PET-OMAD-S (machine-learned potential) predicts that YScPd4Sn2 in R-3m has a GH of 33.64 GPa, an aggregate Young's modulus Y (VRH) of 92.00 GPa, a C11 of 186.9 GPa, a C12 of 96.00 GPa, a C13 of 86.03 GPa and a C33 of 144.3 GPa.

PET-OMat-S (machine-learned potential) gives Ba4Sn3SiGe4 in P1 a GH of 20.00 GPa, an aggregate Young's modulus Y (VRH) of 50.79 GPa, a highest Γ-point phonon frequency of the simulation cell of 253.6 1/cm, a mixing energy relative to BaSiGe and BaSnGe in the P2/c structure of 8.299 meV per atom, a Poisson's ratio (Voigt–Reuss–Hill average) of 0.269 and a polycrystalline longitudinal sound velocity of 3.426 km s⁻¹.

rigid-ion Morse (force field) predicts that Ba3Zn2NiO6 in C2 has a GH of 28.81 GPa, an aggregate Young's modulus Y (VRH) of 76.74 GPa, a highest Γ-point phonon frequency of the simulation cell of 712.7 1/cm, a mixing energy relative to BaZnO2 and BaNiO2 in the P3121 structure of -0.025 meV per atom, a Poisson's ratio (Voigt–Reuss–Hill average) of 0.332 and a polycrystalline longitudinal sound velocity of 4.506 km s⁻¹.

MACE-MPA-0 (machine-learned potential) predicts that GaSe in Fm-3m has a GH of 28.19 GPa, an aggregate Young's modulus Y (VRH) of 72.51 GPa, a C11 of 104.7 GPa, a C12 of 32.44 GPa, a C44 of 23.85 GPa and a Poisson's ratio (Voigt–Reuss–Hill average) of 0.286.

PET-OMat-S (machine-learned potential) gives Ta5W4Al in P4/mmm a GH of 72.73 GPa, an aggregate Young's modulus Y (VRH) of 196.3 GPa, a C11 of 309.4 GPa, a C12 of 175.4 GPa, a C13 of 164.4 GPa and a C33 of 326.6 GPa.

PBEsol predicts that In6GaAs7 in R3m has a GH of 27.22 GPa, an aggregate Young's modulus Y (VRH) of 70.40 GPa, a C11 of 97.70 GPa, a C12 of 38.87 GPa and a C13 of 32.83 GPa.

HSE06+D3 predicts that Al2SeSCl2 in Pm has a GH of 11.13 GPa, an aggregate Young's modulus Y (VRH) of 28.35 GPa, a mixing energy relative to AlSCl and AlSeCl in the P3m1 structure of 2.552 meV per atom and a Poisson's ratio (Voigt–Reuss–Hill average) of 0.274.

PET-OMAD-S+D3(BJ) (machine-learned potential) predicts that Ca2MnRe3O16 in Cm has a GH of 14.71 GPa, an aggregate Young's modulus Y (VRH) of 36.43 GPa, a highest Γ-point phonon frequency of the simulation cell of 1020 1/cm, a mixing energy relative to CaMn2O8 and CaRe2O8 in the P-3m1 structure of 1.524 meV per atom, a Poisson's ratio (Voigt–Reuss–Hill average) of 0.238 and a polycrystalline longitudinal sound velocity of 2.990 km s⁻¹.

r2SCAN gives LiAlS2 in I-42d a GH of 24.16 GPa, an aggregate Young's modulus Y (VRH) of 62.32 GPa, a C11 of 71.45 GPa, a C12 of 30.36 GPa, a C13 of 43.66 GPa and a C33 of 67.84 GPa.

SevenNet-0 (machine-learned potential) gives La3AlTl3Sn2 in Cm a GH of 10.19 GPa, an aggregate Young's modulus Y (VRH) of 28.55 GPa, a highest Γ-point phonon frequency of the simulation cell of 232.9 1/cm, a Poisson's ratio (Voigt–Reuss–Hill average) of 0.401, a polycrystalline longitudinal sound velocity of 2.782 km s⁻¹ and a transverse elastic wave velocity in the polycrystal of 1.131 km s⁻¹.

SevenNet-l3i5 (machine-learned potential) predicts that Sr3SeTe2 in Immm has a GH of 15.84 GPa, an aggregate Young's modulus Y (VRH) of 40.79 GPa, a Poisson's ratio (Voigt–Reuss–Hill average) of 0.288, a polycrystalline longitudinal sound velocity of 3.397 km s⁻¹, a transverse elastic wave velocity in the polycrystal of 1.854 km s⁻¹ and a Debye temperature from elastic constants of 186.7 K.

MACE-MPA-0+D3(BJ) (machine-learned potential) predicts that TiPtO4 in I41md has a GH of 60.54 GPa, an aggregate Young's modulus Y (VRH) of 166.5 GPa, a C11 of 397.4 GPa, a C12 of 59.19 GPa, a C13 of 177.9 GPa and a C33 of 392.4 GPa.

PET-OMat-S (machine-learned potential) gives Nb2V3Tl in Amm2 a GH of 42.61 GPa, an aggregate Young's modulus Y (VRH) of 116.7 GPa, a highest Γ-point phonon frequency of the simulation cell of 294.1 1/cm, a mixing energy relative to V5Tl and Nb5Tl in the Cmmm structure of 67.27 meV per atom, a Poisson's ratio (Voigt–Reuss–Hill average) of 0.369 and a polycrystalline longitudinal sound velocity of 4.781 km s⁻¹.

MACE-MPA-0 (machine-learned potential) gives Ba2SrAu3Zn6Ga3 in Fmm2 a GH of 17.90 GPa, an aggregate Young's modulus Y (VRH) of 47.79 GPa, a highest Γ-point phonon frequency of the simulation cell of 151.3 1/cm, a Poisson's ratio (Voigt–Reuss–Hill average) of 0.335, a polycrystalline longitudinal sound velocity of 3.076 km s⁻¹ and a transverse elastic wave velocity in the polycrystal of 1.534 km s⁻¹.

PBEsol gives AgSnSb in F-43m a GH of 4.46 GPa, an aggregate Young's modulus Y (VRH) of 13.08 GPa, a C11 of 83.73 GPa, a C12 of 58.30 GPa, a C44 of 1.81 GPa and a Poisson's ratio (Voigt–Reuss–Hill average) of 0.467.

PBEsol predicts that InSbTe2 in R-3m has a GH of 22.74 GPa, an aggregate Young's modulus Y (VRH) of 57.31 GPa, a C11 of 73.38 GPa, a C12 of 22.21 GPa and a C13 of 30.91 GPa.

PET-OMat-S (machine-learned potential) gives NbRhAl2 in Cmmm a GH of 80.31 GPa, an aggregate Young's modulus Y (VRH) of 206.5 GPa, a C11 of 286.3 GPa, a C12 of 78.11 GPa, a C13 of 126.8 GPa and a C33 of 213.5 GPa.

PET-MAD-S 1.6 (machine-learned potential) gives Cs5F4Cl in C2/m a GH of 9.13 GPa, an aggregate Young's modulus Y (VRH) of 23.71 GPa, a Poisson's ratio (Voigt–Reuss–Hill average) of 0.298, a polycrystalline longitudinal sound velocity of 2.714 km s⁻¹, a transverse elastic wave velocity in the polycrystal of 1.456 km s⁻¹ and a Debye temperature from elastic constants of 155.9 K.

PET-OMat-S (machine-learned potential) gives Zn3Se2Te in P63mc a GH of 23.43 GPa, an aggregate Young's modulus Y (VRH) of 60.83 GPa, a C11 of 84.16 GPa, a C12 of 38.96 GPa, a C13 of 26.70 GPa and a C33 of 98.92 GPa.

PET-OMat-S (machine-learned potential) gives Ba2EuCu6Al3 in C2/m a GH of 21.55 GPa, an aggregate Young's modulus Y (VRH) of 56.47 GPa, a highest Γ-point phonon frequency of the simulation cell of 303.6 1/cm, a mixing energy relative to BaCu2Al and EuCu2Al in the R-3m structure of 14.69 meV per atom, a Poisson's ratio (Voigt–Reuss–Hill average) of 0.310 and a polycrystalline longitudinal sound velocity of 3.752 km s⁻¹.

PET-MAD-S 1.6 (machine-learned potential) predicts that Sn4Hg2SeS2Te3 in Pm has a GH of 11.96 GPa, an aggregate Young's modulus Y (VRH) of 32.29 GPa, a highest Γ-point phonon frequency of the simulation cell of 260.4 1/cm, a mixing energy relative to Sn4Hg2S3Te3 and Sn4Hg2Se3Te3 in the Pm structure of 2.837 meV per atom, a Poisson's ratio (Voigt–Reuss–Hill average) of 0.350 and a polycrystalline longitudinal sound velocity of 2.864 km s⁻¹.

MACE-MPA-0 (machine-learned potential) gives In3Ga2P4Sb in Cm a GH of 30.22 GPa, an aggregate Young's modulus Y (VRH) of 78.46 GPa, a Poisson's ratio (Voigt–Reuss–Hill average) of 0.298, an empirical Vickers hardness estimate of 4.564 GPa, a polycrystalline longitudinal sound velocity of 4.741 km s⁻¹ and a transverse elastic wave velocity in the polycrystal of 2.543 km s⁻¹.

PBEsol predicts that Ga3SiCN3 in Pm has a GH of 124.6 GPa, an aggregate Young's modulus Y (VRH) of 308.8 GPa, a Poisson's ratio (Voigt–Reuss–Hill average) of 0.239, an empirical Vickers hardness estimate of 18.82 GPa, a polycrystalline longitudinal sound velocity of 8.140 km s⁻¹ and a transverse elastic wave velocity in the polycrystal of 4.767 km s⁻¹.

MEAM (force field) predicts that Fe6Mn2Co in R-3 has a GH of 77.37 GPa, an aggregate Young's modulus Y (VRH) of 200.6 GPa, a highest Γ-point phonon frequency of the simulation cell of 285.4 1/cm, a mixing energy relative to Fe2Co and Fe2Mn in the P-3m1 structure of -18.94 meV per atom, a Poisson's ratio (Voigt–Reuss–Hill average) of 0.296 and a polycrystalline longitudinal sound velocity of 5.816 km s⁻¹.